Simulation summary

With r²SCAN, we obtain for an O atom (neighbours Ga at 1.80 Å (which has 4 O), Ga at 1.91 Å (5 O), In at 2.18 Å (5 O); 1.93 Å from the defect) at an O vacancy (charge +2; the missing O was bonded to 1 In, 2 Ga and 1 Zn; nearest metals Ga at 2.1 Å, In at 2.2 Å, Ga at 2.3 Å, Zn at 2.4 Å and Ga at 3.6 Å) in a-InGaZnO₄ model prepared by cooling at 270 K/ps (remark: such values missed their lab check; a learned potential made the glass) a quadrupole coupling C_Q of ¹⁷O of 6.00 MHz and a field-gradient asymmetry η of 0.11.